Simulation summary

LDA gives Li4Ag (#87) a density of states within about 0.4 eV of the Fermi energy of 0.386 states/eV per atom.
PBEsol predicts that Y6HfTiO2 (#51) (superlattice with a 2 + 2 repeat) has an average distance from Ti to its 12 nearest neighbors of 3.342 Å.